## α-cristobalite SiO2(101) with 4.9 Q3 silanols (single Si-OH) per nm², reaction O-HfCl3* + H2Se → O-HfCl2(SeH)* + HCl (co-reactant's ligand exchange; following O-H* + HfCl4 → O-HfCl3* + HCl; the grafted Hf is bonded to one O and one OH of the surface), 1.63 nm² cell
r²SCAN+rVV10 results
d(H–Cl) at the TS (bond formed): 1.41 Å
d(Hf–Se) at the TS (bond formed): 2.69 Å
d(Se–H) at the TS (bond cleaved): 1.98 Å
d(Hf–Cl) at the TS (bond cleaved): 3.31 Å
minimum possible magnitude of the imaginary frequency at the saddle point: 72 1/cm

## Si-H/NH-terminated β-Si3N4(0001) (6.0 and 6.0 nm⁻², respectively), reaction N-H* + HfCl4 → N-HfCl3* + HCl, 1.50 nm² cell
r²SCAN+rVV10 results
dTS(H–Cl) of the bond formed in the reaction: 1.45 Å
dTS(Hf–N) of the bond formed in the reaction: 2.23 Å
dTS(N–H) of the bond cleaved in the reaction: 1.67 Å
lower limit on the imaginary-mode wavenumber at the TS: 564 1/cm

## hydrogen-terminated silicon (110) surface with one H atom on each topmost Si, reaction Si-H* + SiH3Cl → Si-SiH3* + HCl, 1.25 nm² cell
r²SCAN+rVV10 results
dTS(H–Cl) of the bond formed in the reaction: 1.82 Å
Si-Si separation at the saddle point (bond formed in the reaction): 2.60 Å
dTS(Si–H) of the bond cleaved in the reaction: 1.77 Å
dTS(Si–Cl) of the bond cleaved in the reaction: 2.68 Å
lower limit on the imaginary-mode wavenumber at the TS: 685 1/cm

## OH-terminated amorphous HfO2 (6.7 OH nm⁻²), reaction O-H* + HfCl4 → O-HfCl3* + HCl, 1.19 nm² cell
r²SCAN+rVV10 results
remark: one patch of a glass that a learned potential made
dTS(H–Cl) of the bond formed in the reaction: 1.43 Å
dTS(Hf–O) of the bond formed in the reaction: 1.88 Å
dTS(O–H) of the bond cleaved in the reaction: 1.39 Å
dTS(Hf–Cl) of the bond cleaved in the reaction: 2.79 Å
lower limit on the imaginary-mode wavenumber at the TS: 218 1/cm
zero-point energy difference between the transition state and the separated reactants: -0.06 eV

## amorphous InGaZnO4 with a surface OH concentration of 6.9 per nm², reaction O-H* + O-AlCl2* → (O)2AlCl* + HCl (later ligand exchange; following O-H* + AlCl3 → O-AlCl2* + HCl; the grafted Al is bonded to one O and one OH of the surface), 1.16 nm² cell
r²SCAN+rVV10 results
remark: one patch of a glass that a learned potential made; the saddle covers only part of the step
d(H–Cl) at the TS (bond formed): 2.69 Å
d(Al–O) at the TS (bond formed): 2.49 Å
d(O–H) at the TS (bond cleaved): 0.97 Å
d(Al–Cl) at the TS (bond cleaved): 2.43 Å
minimum possible magnitude of the imaginary frequency at the saddle point: 129 1/cm

## Ge(100)-(2×1), with one OH and one H on each dimer, and every OH on the same side of the row, reaction O-H* + MoO2Cl2 → O-MoO2Cl* + HCl (first ligand exchange), 1.28 nm² cell
r²SCAN+rVV10 results
d(H–Cl) at the TS (bond formed): 1.42 Å
d(Mo–O) at the TS (bond formed): 1.97 Å
d(O–H) at the TS (bond cleaved): 1.38 Å
d(Mo–Cl) at the TS (bond cleaved): 2.86 Å
minimum possible magnitude of the imaginary frequency at the saddle point: 304 1/cm

## MoCl5 → MoCl4* + Cl* product state on amorphous Ta2O5 with 4.7 OH/nm² (relaxed, with one surface O detached and bound to Mo), reaction MoOCl4* + H2 → MoHOCl3* + HCl, 1.27 nm² cell
r²SCAN+rVV10 results
remark: one patch of a glass that a learned potential made; the precursor's own reaction is doubtful; the reference surface relaxed to a lower form; the slab has a lower form
dTS(H–Cl) of the bond formed in the reaction: 1.58 Å
dTS(Mo–H) of the bond formed in the reaction: 1.84 Å
transition-state distance of the cleaved H-H bond: 0.97 Å
dTS(Mo–Cl) of the bond cleaved in the reaction: 3.08 Å
lower limit on the imaginary-mode wavenumber at the TS: 179 1/cm
zero-point energy difference between the transition state and the separated reactants: 0.09 eV

## Cu2O(100) with a bridging OH density of 5.6 nm⁻², as a model of the native oxide on Cu, reaction O-H* + WCl5 → O-WCl4* + HCl, 1.43 nm² cell
r²SCAN+rVV10 results
dTS(H–Cl) of the bond formed in the reaction: 1.42 Å
dTS(W–O) of the bond formed in the reaction: 1.96 Å
dTS(O–H) of the bond cleaved in the reaction: 1.43 Å
dTS(W–Cl) of the bond cleaved in the reaction: 2.69 Å
lower limit on the imaginary-mode wavenumber at the TS: 546 1/cm
zero-point energy difference between the transition state and the separated reactants: -0.15 eV